We ran DFT (PBEsol) on Nb2TiVS5O3 [Cm] (remark: doubtful: the cell and its end members may not have kept one structure) and found that its energy of mixing from Nb2TiVO8 and Nb2TiVS8 in the Cmmm structure is 88.7 meV/atom.